Simulation summary

[RPBE//rev-vdW-DF2] the reaction CH2C(CH2)NH* → CH2C(CH2)N* + H* on Hf/N-terminated HfN(100) (remark: not checked against measurements): reaction energy (each species adsorbed separately) = 0.17 eV
[r²SCAN+rVV10] OH-covered β-Ga2O3(010) (terminal hydroxyl density 5.8 nm⁻², bridging hydroxyl density 5.8 nm⁻²), O atom (in CHO2; bonded to C, and to Ga of the surface; one of 2 alike) of the adsorbed product of the step OH* + HCOOH → O2CH* + H2O, adsorbed at an areal density of 0.73/nm² (remark: the product may have lower forms): bond length O-C = 1.25 Å, bond length O-Ga (to the surface) = 2.12 Å, height above the adsorbate-free surface's top heavy atom = 0.1 Å
[HSE06 (relaxed in HSE06)] Cl_O defect in amorphous InGaZnO4, O site originally coordinated by Ga (1.86 Å), Zn (1.97 Å) and In (2.21 Å) (remark: a learned potential made the glass; not checked against measurements; one site in one model; includes a lasting rearrangement of the glass): reaction energy of filling the O vacancy (negative if favourable) (from ½Cl2, charge 0 when empty and +1 when filled, Fermi level at the conduction band minimum) = -1.87 eV, reaction energy of filling the O vacancy (negative if favourable) (from ½Cl2, charge +2 when empty and +1 when filled, Fermi level at the conduction band minimum) = -2.09 eV
[rev-vdW-DF2] decomposition of surface-bound Pt(cyclo-C(CH2)CHCHCHCH) to adsorbed Pt and adsorbed cyclo-C(CH2)CHCHCHCH on platinum (111) (remark: this method puts whole depositions too far uphill; an adsorbate's ring lies on the surface, and has nearly left its metal): reaction energy (each species adsorbed separately) = -0.10 eV
[PBEsol on r²SCAN+rVV10 geometries] Pca2_1 Hf0.5Zr0.5O2(111) ferroelectric capacitor with Ir(111) electrodes under short-circuit boundary conditions, 6 cation planes thick, ordered alloy, fcc Ir strained to fit the film, abrupt single-domain model, polarization counted from cubic fluorite, with 1 O removed for each outermost cation at its top interface, polarized toward the top interface (remark: the same calculation in HSE06 missed its lab check): electron barrier (interface that the polarization points away from) = 1.71 eV, electron barrier (interface that the polarization points toward) = 1.14 eV, hole barrier (interface that the polarization points away from) = 2.27 eV, hole barrier (interface that the polarization points toward) = 2.84 eV
[DFT-r2SCAN] wurtzite AlN [P63mc], C on N's site next to Zr on Al's site, charge 0, atom: Al with 3 N at 1.90 Å and 1 C at 1.92 Å, 1.9 Å from the defect: Bader charge of Al (ground state) = 2.37 e, change in the Bader charge of Al (from the perfect crystal) = -0.03 e
[HSE06 on r²SCAN geometries] amorphous In-Zn oxide (In:Zn = 1:2), Zn atom (bonded to 4 O at 1.96 to 2.00 Å), defect-free, quenched sample 4 (remark: such values missed their lab check; a learned potential made the glass): quadrupole coupling C_Q of ⁶⁷Zn = 20.0 MHz
[r²SCAN with HSE06 band edges] zircon-type HfSiO4, interstitial Fe atom (remark: a lower state may be missing; less sure for a partly filled d or f shell; the host's gap may be too narrow): transition level above valence band (+2/+1) = 3.54 eV, transition level below conduction band (+2/+1) = 3.70 eV, transition level above valence band (+1/0) = 5.16 eV, transition level below conduction band (+1/0) = 2.08 eV
[RPBE on r²SCAN+rVV10 geometries] lone iron adatom on suspended monolayer graphene with a subnanometre one-ring pore (six C atoms removed) whose 6 edge atoms are each capped by one hydrogen atom (remark: the same calculation in r2SCAN+rVV10 missed its lab check; the top is a crossing of two electronic states): energy relative to the free atom (at the transition state for passing through) = 0.29 eV, energy relative to an adatom on the pristine sheet (at the transition state for passing through) = 0.27 eV
[DFT-HSE06] Si2ON2 [Cmc21], Ag on Si's site: distance from the Ag atom to its nearest neighbour, N (charge -5) = 2.23 Å, displacement of the Ag atom from the lattice site (charge -5) = 0.94 Å
[r²SCAN with a full core hole] amorphous indium zinc oxide with an atomic In:Zn ratio of 1:5, O atom (neighbours Zn at 1.95 Å (which has 4 O), Zn at 2.01 Å (4 O), Zn at 2.01 Å (4 O), In at 2.19 Å (5 O)), quenched, defect-free, sample ID 2, 1 eV broadening applied, energy calibrant: measured ZnO peak (remark: such values missed their lab check; a learned potential made the glass): onset of the O K-edge absorption (where the cross-section reaches 0.25 Mb) = 531.85 eV, centroid of the O K-edge absorption (over 528 to 548 eV) = 538.67 eV, peak energy of the O K-edge absorption (1st of 4 peaks) = 534.2 eV, peak energy of the O K-edge absorption (2nd of 4 peaks) = 536.3 eV, peak energy of the O K-edge absorption (3rd of 4 peaks) = 541.0 eV, peak energy of the O K-edge absorption (4th of 4 peaks) = 545.6 eV
[r²SCAN+rVV10//rev-vdW-DF2] reaction Cu(hfac)(vtms)(g) + 2 Al(CH3CH(CH2)CH3)3(g) → CuAl2(s) + vtms(g) + 3/5 CF2CCHCCF(g) + 11/10 CH3CH(CH3)CH3(g) + 49/10 CH3C(CH2)CH3(g) + 2 CO(g) + 21/5 HF(g), hfac: hexafluoroacetylacetonate, vtms: vinyltrimethylsilane, SiC5H12 (remark: this method missed its lab check, putting depositions too far uphill): electronic reaction energy = 6.39 eV, reaction free energy with each gas at 1 bar (200 °C) = -2.55 eV, reaction free energy with each gas at 1 bar (300 °C) = -4.27 eV, reaction free energy with each gas at 1 bar (400 °C) = -5.98 eV
[r²SCAN on r²SCAN+rVV10 geometries] (001)-oriented monoclinic HfO2 after surface hydroxylation (7.6 × 10¹⁴ OH/cm² in bridging sites), intact adsorbed MoF6, adsorbed at an areal density of 0.95/nm² (remark: at best metastable, as a reacted form is lower): shift of the vacuum level by the adsorbate (relative to the adsorbate-free surface) = 0.99 eV
[DFT-HSE06] Si vacancy with added H near the interface of amorphous SiO2 on amorphous InGaZnO4, in the amorphous SiO2, 1.8 Å away from interface 1 (remark: one site in one model; one charge is only metastable; includes a wider rearrangement of the stack; a broken-symmetry spin state; this method missed its lab check): transition level above valence band of amorphous InGaZnO4 (+2/+1) = -0.07 eV
[r²SCAN+rVV10] zinc and titanium co-doped zinc blende Al0.67Sc0.33N, 2.08 at.% Zn and 2.08 at.% Ti on the cation sublattice, zero external stress, random alloy modelled by one Al30Sc16TiZnN48 SQS: mean Bader charge of Al = 2.48 e, mean Bader charge of Sc = 1.86 e, mean Bader charge of Zn = 1.04 e, mean Bader charge of Ti = 2.02 e, mean Bader charge of N = -2.24 e
[DFT-r2SCAN] amorphous oxide with a metal composition of In:Ga:Zn = 1:3:2, Zn atom (bonded to 4 O; 3.84 Å from the defect) at an O vacancy holding two H (charge +2; as one H on metal and a hydroxyl; the missing O was bonded to 2 Ga and 2 Zn; nearest metals Zn at 1.5 Å, Ga at 1.9 Å, Zn at 2.2 Å, Ga at 2.3 Å and Ga at 3.3 Å) (remark: not checked against measurements; a learned potential made the glass; without the cell's charged background, about 0.2 eV higher per unit of positive charge; with the core hole its sign may differ): initial-state Zn 1s binding-energy shift (relative to its element's mean in the defect-free film) = -0.32 eV, initial-state Zn 1s binding-energy shift (relative to the same atom without the defect) = -0.13 eV
[HSE06 + transition-state theory with r²SCAN prefactors] O_i in a-In-Ga-Zn-O (In:Ga:Zn = 2:1:3), site average (remark: a learned potential made the glass; not checked against measurements; it may sooner change its charge at most sites; a lower hop is often missed): log10 of the lowest-barrier hop's rate per second (charge 0, the O-O bond passes to another pair of O, at 100 °C) = -6.9, log10 of the lowest-barrier hop's rate per second (charge 0, the O-O bond passes to another pair of O, at 250 °C) = -1.1, log10 of the lowest-barrier hop's rate per second (charge 0, the O-O bond passes to another pair of O, at 400 °C) = 2.1
[r²SCAN+rVV10//rev-vdW-DF2] reaction Ru(EtCp)(dmpd)* → Ru(CH3C(CH)CHC(CH2)CH3)(EtCp)* + H* on Ru(10-15) precovered with 5.9 CO per nm², 1.69 nm² cell, dmpd: 2,4-dimethylpentadienyl (remark: the same calculation in rev-vdW-DF2 missed its lab check on clean surfaces' barriers; the barrier may be too high, as the path starts above the reactants' lowest state): activation barrier from the adsorbed reactant = 0.45 eV, energy of the transition state less that on the clean surface, both relative to the gas = 0.46 eV
[RPBE//r²SCAN+rVV10] β-ZrF4(-111), ligand transfer F* + Al(C2H5)3 → C2H5* + AlF(C2H5)2, which hands C2H5 to a top Zr atom (originally bonded to 6 F), 1.80 nm² cell (remark: r2SCAN+rVV10 missed its lab check on barriers; a higher saddle may lie on the way; a lower path may exist; a more strongly bound state lies off this path): overall barrier (largest rise from any state to a later one, desorption included) = 0.75 eV
[r²SCAN+rVV10//rev-vdW-DF2] AlI3* → AlI2* + I* step on Al/Ni-terminated NiAl(110) carrying 1.2 preadsorbed N,N'-diisopropylacetamidinate (iPr-amd) ligands per nm², 1.64 nm² cell, iPr-amd: N,N'-diisopropylacetamidinate (remark: the same calculation in rev-vdW-DF2 missed its lab check on clean surfaces' barriers; no saddle was found on the path): energy of the proposed path's top relative to the gas-phase reactant = -2.20 eV
[rev-vdW-DF2] the reaction SiH2I2* → SiH2I* + I* on Ni-terminated δ-Ni2Si(100) (axes b < a < c) precovered with 5.7 I per nm², 1.05 nm² cell (remark: a lower path, on which other bonds change too, may exist): Si-I distance in the transition state (breaking bond) = 3.24 Å, magnitude of the transition state's imaginary frequency (rigid slab) = 51 cm-1, net Bader charge on the adsorbate in the transition state = -0.22 e, zero-point correction to the forward barrier = -0.01 eV
[DFT-r2SCAN] Cu [Fm-3m], cleavage through a sheet of interstitial O in the (100) plane, 3.92 O per nm² or 1 per 4 primitive cells of the plane, neutral cell, cut between atomic planes 1.79 Å apart (remark: not checked against measurements): change in the relaxed work of separation per O atom (its segregation energy from the crystal to the new surface, negative if it embrittles) = -2.41 eV, relative change in the relaxed work of separation (from the pure crystal's) = -43.4 %, relaxed work of separation (both faces together) = 1.968 J/m²
[DD-PBE0 on HSE06 geometries] c-In2O3, Mg–Ge complex (Mg_{In}–Ge_{In}), charge +1, spin 1/2, on the In site with 6 O at a mean 2.18 Å and the In site with 6 O at a mean 2.19 Å, about C1 symmetry, nucleus: Ge with 6 O at 1.91 to 1.98 Å, part of the defect, 5.12 Å from the atom with the most spin (remark: a lower, rearranged state exists): quadrupole coupling eQVzz/h of ⁷³Ge = -11.8 MHz, net spin on the atom (in its Voronoi cell) = 0.000 electrons
[DFT-r2SCAN] AlSb [F-43m], substitutional Si on the Al site at the Al-core 30° Shockley partial, Burgers vector 1/6⟨112⟩, line along ⟨110⟩, glide plane (111), core structure: glide set, with its core atoms paired along the line, one defect per 17.5 Å of line (remark: not checked against measurements): transition level above the bulk valence band (+1/0, in the bulk) = 1.23 eV, transition level above the bulk valence band (0/-1, in the bulk) = 1.39 eV
[DFT-HSE06] BN [F-43m], vanadium diffusing interstitially, path: the lowest for long-range travel, charge +2 (remark: a change of spin could lower the barrier; not checked against measurements): migration barrier = 1.96 eV
[DFT-HSE06] rocksalt MgO, Na–B complex (Na_{Mg}–B_{Mg}), charge +1, spin 1/2, about C1 symmetry, nucleus: Mg with 6 O at 2.02 to 2.15 Å, 2.02 Å from the atom with the most spin (remark: the sign means little, as η is near 1): quadrupole coupling eQVzz/h of ²⁵Mg = -2.69 MHz, field-gradient asymmetry η = 0.91
[G0W0@ωB97X-D3(BJ)//ωB97X-D3(BJ)] gaseous ZrBr2, name: zirconium dibromide (remark: not checked against measurements): binding energy of occupied level 7 (counted from the highest, with levels of like energy grouped) = 23.4 eV, binding energy of occupied level 8 (counted from the highest, with levels of like energy grouped) = 23.7 eV, binding energy of occupied level 9 (counted from the highest, with levels of like energy grouped) = 37.0 eV, binding energy of occupied level 10 (counted from the highest, with levels of like energy grouped) = 38.2 eV
[r²SCAN ΔSCF on r²SCAN+rVV10 geometries] clean Al(111), C atom (bonded to 3 H and C; one of 4 alike) of intact adsorbed Hf(NEtMe)4, adsorbed at an areal density of 0.69/nm² (remark: its lab check passed, but had no case like this; the hole is probably overscreened in this small cell; a charge-transfer final state, so the main line may lie higher): core-level C 1s binding energy (from the Fermi level, calibrated to one measured line) = 285.60 eV
[RPBE on rescaled r²SCAN geometries] Ta5N6 [P63/mcm], H diffusing interstitially (remark: not checked against measurements; the real crystal is probably full of vacancies, unlike this ideal one): migration barrier for diffusion along [001] (without zero-point energy) = 1.52 eV, migration barrier for diffusion along [001] (with zero-point energy from r2SCAN) = 1.35 eV
[DFT-r2SCAN] RhSi [Pnma], Cd diffusing interstitially, b is the shortest and c the longest lattice vector: Bader charge of Cd (in the lowest state) = 0.42 e, magnetic moment of Cd (in the lowest state) = 0 μB, relaxation volume (in the lowest state) = 26.7 Å³, shortest Cd-Si distance (in the lowest state) = 2.55 Å, shortest Cd-Rh distance (in the lowest state) = 2.66 Å
[DFT-HSE06] sapphire (Al2O3), Al-site Tc, spin state with total moment 1 μB for defect charge -1 and 0 μB for defect charge -2 (remark: a lower electronic state was found; such energies were too low in their lab check): vertical emission energy if radiative (electron capture at charge -1) = 0.08 eV, vertical photoionization energy (electron release from charge -2) = 2.55 eV, vertical emission energy if radiative (hole capture at charge -2) = 5.57 eV, vertical photoionization energy (hole release from charge -1) = 8.03 eV
[DFT-r2SCAN] O vacancy plus added NH near the interface between amorphous HfO2 and the amorphous InGa3Zn2O8 beneath it, in the amorphous InGa3Zn2O8, 0.7 Å away from interface 1 (remark: one site in one model; the glass itself may hold the carrier; the passivant doesn't stay bonded at the defect; the defect moves or rebonds away from this site; includes a wider rearrangement of the stack; the same calculation in HSE06 missed its lab check): transition level above valence band of amorphous InGa3Zn2O8 (+6/+5) = 1.20 eV